* ClF3/GaN(0001) with NH2 and NH3 on the top-layer Ga atoms in a 3:1 ratio, coverage 0.95 per nm², intact: rev-vdW-DF2//r2SCAN+rVV10 (remark: not checked against measurements; the slab has an unscreened polarization field; at best metastable, as a reacted form is lower in r2SCAN+rVV10) energy of adsorption, negative when adsorption is favorable -0.98 eV
* gas-phase ligand exchange Al(CH3CH(CH3)O)(CH3)2 + SiCl(CH3)3 → Al(CH3CH(CH3)O)(CH3)Cl + Si(CH3)4: ωB97M-V//ωB97X-D3(BJ) (remark: not checked against measurements) enthalpy barrier at 298 K with respect to the free reactants on the singlet potential energy surface 80.0 kJ/mol
* amorphous In-Ga oxide (In:Ga = 1:2), In atom (bonded to 5 O and 1 H; to 5 O without the defect; 1.94 Å from the defect) at an O vacancy holding one H (charge -1; as H on metal; the missing O was bonded to 2 Ga; nearest metals Ga at 1.4 Å, Ga at 1.7 Å, Ga at 2.6 Å, In at 2.9 Å and In at 3.5 Å): DFT-r2SCAN (remark: such values missed their lab check, which had only other elements; a learned potential made the glass; metals trap two of the electrons, and in HSE06 such forms are almost never as stable as charge +1) ¹¹⁵In NQCC (C_Q) -208 MHz, ηQ 0.79
* RhSi in Pnma, C migration by the interstitial mechanism: r2SCAN+rVV10 on rescaled r2SCAN geometries (remark: not checked against measurements) classical energy barrier to three-dimensional migration (no ZPE) 1.28 eV, activation energy for three-dimensional migration including r2SCAN zero-point energy 1.25 eV
* an extra In atom in amorphous SiOₓ with x = 1.75, Fermi level at mid-gap: DD-PBE0 on r2SCAN geometries (remark: not checked against measurements; the glass is a bond-switching model) energetically favoured charge state 1 e
* gas-phase ion-pair formation e⁻ + GaH(NMe2)2 → GaH(NMe2)⁻ + NMe2⁺ (rearranged) + e⁻: B2GP-PLYP-D3(BJ)//ωB97X-D3(BJ) (remark: not checked against measurements) thermochemical reaction threshold ΔE(0 K) 7.74 eV
* TiN(111) with 1 ML O in the next-layer N positions and H on one third of the O, band of the antisymmetric Ti-O stretch of O bonded to three Ti (16 modes per cell), 0.9 nm² cell: DFT-PBEsol (remark: such values missed their lab check in r2SCAN+rVV10; an idealized termination) intensity-weighted ⟨ν̃_harm⟩ 406 cm⁻¹
* hydrolysis of the Ge–O bond of Ge(OH)3-OH in aqueous solution, 3 further explicit waters, in pure water, associative path: B3LYP-D4/C-PCM (remark: this method missed its lab check) ΔG at 25 °C from the lower to the upper of the two points defining the ωB97M-V barrier 55.1 kJ/mol
* amorphous GaZnO_x (Ga/Zn = 1/2), O atom (bonded to 2 Ga and 1 Zn; 3.54 Å from the defect) at interstitial H (charge -1; as a hydroxyl; nearest metals Zn at 2.4 Å, Zn at 2.6 Å, Zn at 2.6 Å, Zn at 2.6 Å and Zn at 2.7 Å): HSE06 on r2SCAN geometries (remark: such values missed their lab check; a learned potential made the glass; metals trap two of the electrons, and in HSE06 such forms are almost never as stable as charge +1; includes a lasting rearrangement of the glass) ¹⁷O quadrupolar coupling constant C_Q 5.12 MHz
* gas-phase dissociative electron attachment e⁻ + Rh(NH2)(chd) → Rh(NH2)⁻ + chd, chd: 1,3-cyclohexadiene: CCSD(T)//ωB97X-D3(BJ) (remark: not checked against measurements; some of this molecule's thresholds have a large triples correction) thermochemical reaction threshold ΔE(0 K) 2.42 eV
* ditungsten carbide (W2C) in P-31m, vacancy-assisted Cr migration, on W's site, paired with a vacancy of W: optB86b-vdW on r2SCAN geometries magnetic moment of Cr at the transition state 0 μB
* bare (110) surface of RuAl, ordered monolayer of the phosphonic acid C8H19O3P (R-PO(OH)2 → RPO3* + H2, R = octyl), 3.19 molecules per nm², 2 per cell: r2SCAN+rVV10 on rev-vdW-DF2 geometries (remark: not checked against measurements; r2SCAN+rVV10's magnetism here may be an artefact) WF of the uncoated surface 4.82 eV
* cleavage of free MgCl(NiPr2)⁺ into MgCl and NiPr2 with the charge remaining on MgCl: ωB97M-V//ωB97X-D3(BJ) (remark: not checked against measurements) ΔE of dissociation at 0 K 3.45 eV
* amorphous GaZnO_x (Ga/Zn = 2/1), O atom (bonded to 2 Ga and 2 Zn; 3.65 Å from the defect) at interstitial H (charge -1; as H on metal; nearest metals Ga at 1.6 Å, Ga at 2.7 Å, Zn at 2.8 Å, Zn at 3.0 Å and Ga at 3.0 Å): DFT-r2SCAN (remark: such values missed their lab check; a learned potential made the glass; usually not the lowest form at this charge; includes a lasting rearrangement of the glass; the sign means little, as η is near 1) ¹⁷O quadrupolar coupling constant C_Q 3.45 MHz, ηQ 0.97
* amorphous SiO2 with 4.1 OH per nm², Zr atom (in C5H5Zr; bonded to 5 C, and to 3 O of the surface) of the adsorbed product of the step O-H* + (O)2Zr(C5H5)(NMe2)* → (O)3Zr(C5H5)* + HNMe2 (earlier: ZrCp(NMe2)3 binds at O-H and loses NMe2 as HNMe2, then the grafted group loses NMe2 as HNMe2 to another O-H), coverage 0.69 per nm²: HSE06 ΔSCF on r2SCAN+rVV10 geometries (remark: its lab check passed, but had no case like this; one small patch, and a learned potential made the glass; the surface is metastable, as it has a lower form; its calibration, in a metal, may not carry over; the product may have lower forms; less sure for a transition metal in a compound) Zr 3d5/2 BE (vs. E_vac of the adsorbate-free surface, one-point calibration to experiment) 187.87 eV
* zinc oxide (ZnO) in P63mc, wurtzite structure, under a constant hydrostatic pressure of 8 GPa, in shear on (0001) along [1-100], other stresses relaxed, stress and strain counted from the hydrostatic state: DFT-r2SCAN minimum eigenvalue of the acoustic tensor at 28% shear strain 3.4 GPa
* otherwise H-covered Ge(001)-2×1, reaction AsH2C(CH3)3(g) → AsHC(CH3)3* + H* (dissociative adsorption; AsHC(CH3)3 goes to the Ge atom and H to the Sn atom) at the two atoms of one dimer (bare Ge and bare Sn), 2.56 nm² cell: RPBE//r2SCAN+rVV10 (remark: r2SCAN+rVV10 missed its lab check on barriers) activation energy from the adsorbed state 0.78 eV, ETS relative to separated reactants 0.52 eV, barrier for the reverse reaction 0.92 eV
* AlIr in Pm-3m, vacancy-assisted La migration, on Al's site, paired with a vacancy of Al: RPBE on r2SCAN geometries (remark: not checked against measurements; an upper bound; activation energies built on it missed their lab check) activation energy for migration in three dimensions 1.96 eV, maximum saddle-point energy of the dopant-moving jumps, with the lowest dopant–vacancy pair as zero 0.35 eV
* the reaction CH3C(CH2)CH3* → CH3C(CH)CH3* + H* on Al-terminated D023-ZrAl3(110): optB88-vdW//rev-vdW-DF2 (remark: not checked against measurements) reaction energy for separately adsorbed reactants and products 0.10 eV
* the reaction TiCpCl3* → Ti(cyclo[CCHCHCHCH])Cl3* + H* on Si-terminated C54-TiSi2(111) precovered with 13.9 H per nm², 1.36 nm² cell: harmonic transition-state theory on optB88-vdW//rev-vdW-DF2 (remark: the same calculation in rev-vdW-DF2 missed its lab check on clean surfaces' barriers; the surface itself rearranges; the layer rearranges into a higher form than its reference, and a lower one may exist; may include a further rebuilding of the surface; no saddle was found on the path; may be too fast, as any rise to the separated fragments isn't counted) log10 of the forward rate constant in s⁻¹ at 200 °C -2.2, log10 of the forward rate constant in s⁻¹ at 300 °C 0.4, log10 of the forward rate constant in s⁻¹ at 400 °C 2.2, log10 of the reactive sticking coefficient at 300 °C, neglecting site blocking by the layer -10.9
* cleavage of Si2Cl6* to 2 SiCl3* on Si-terminated CoSi2(111) at 3.6 CO nm⁻² precoverage, 1.12 nm² cell: RPBE//rev-vdW-DF2 (remark: only an estimate, as no saddle converged) saddle-point energy with respect to the gaseous reactant 2.58 eV
* decomposition of adsorbed Ni(CH3N(CH2)CH2CH2N(CH3)CH3)Cl2 to adsorbed NiCl2 and CH3N(CH2)CH2CH2N(CH3)CH3 species on the Al/Ni-terminated (110) surface of NiAl: r2SCAN+rVV10//rev-vdW-DF2 (remark: this method puts whole depositions too far uphill) reaction energy for separately adsorbed reactants and products 0.10 eV
* heavily selenium-doped BAs (F-43m, 1.1×10²¹ dopant atoms/cm³ on 3.12% of the arsenic sites), periodic array of neutral dopants, at the undoped r2SCAN lattice, no spin-orbit coupling: TASK on r2SCAN geometries (remark: not checked against measurements) shift of the valence band maximum on doping, referenced to the host atomic cores -0.083 eV, spectral weight retained by the valence band edge 99 %, Se contribution to the valence band maximum 1.4 %, CBM energy of the doped crystal relative to the pristine CBM, after alignment at the host cores -0.108 eV, Bloch spectral weight of the CB edge 97 %, fraction of the conduction band edge state on selenium 5.0 %
* short-circuited Ni/PbZr0.5Ti0.5O3/Ni heterostructure (tetragonal P4mm film, all layers (001)-oriented), 17 cation planes thick, ending in PbO, ordered alloy, fcc Ni strained to fit the film, single domain, planes counted from the interface that the polarization points away from: r2SCAN+rVV10 (remark: not checked against measurements; an interface reacted) mean Bader charge per cation in cation plane 13 1.40 e, mean Bader charge per cation in cation plane 14 2.45 e, mean Bader charge per cation in cation plane 15 1.40 e, mean Bader charge per cation in cation plane 16 2.45 e, mean Bader charge per cation in cation plane 17 0.89 e